When RuO4 adsorbed on a full inhibitor layer of 1,3-dimethylimidazol-2-ylidene (bound by IMe → C5H7N2* + ½ H2; 3.4 per nm²), less one molecule per cell, on bare Cu(111) (1.48 nm² cell) is calculated with r²SCAN+rVV10 (remark: the inhibitors move aside, over an unknown barrier), the minimum interatomic distance between O of the adsorbed molecule and Cu of the substrate surface is 1.98 angstrom, the height of the precursor Ru atom above the topmost heavy atom of the undisturbed layer is -1.9 angstrom and the Bader charge of the adsorbate is -2.25 e.